Calculations on Mg<sub>5</sub>Pd (P-62m, no. 189) with DFT (LDA) yield an E<sub>f</sub> of -0.23 eV per atom.

With DFT-PBEsol, we obtain for Zr<sub>2</sub>Pd<sub>3</sub>Ag (P4mm, no. 99) an E<sub>f</sub> of -0.65 eV per atom.

Calculations on LuSbSe (I4/mmm) with DFT (LDA) yield an E<sub>f</sub> of -1.21 eV per atom.

With TM, we obtain for Mo2IrNi (Pmmm) an E<sub>f</sub> of -0.13 eV per atom.

With SG4, we obtain for BeZnS2 (Pmn21) an E<sub>f</sub> of -0.86 eV per atom.

With DFT-PBEsol, we obtain for CaYIr<sub>3</sub>Rh (R3m, no. 160) an E<sub>f</sub> of -0.61 eV per atom.

Calculations on HfZr<sub>2</sub>TiO<sub>8</sub> (Cmmm, no. 65) with DFT-PBEsol yield an E<sub>f</sub> of -3.42 eV per atom.

With DFT-HSE06, we obtain for Ag<sub>3</sub>CuAl<sub>4</sub> (P4/mmm, no. 123) (remark: doubtful: it includes the strain energy of another functional's geometry) an E<sub>f</sub> of -0.01 eV per atom.